Calculated properties

At the PBE level, PbFCl-type BaClF shows a calculated band gap of 5.45 eV.